Calculations on the magnesium zinc oxide MgZnO2 (No. 160) with LAK yield a cell volume per atom of 12 Å3/atom.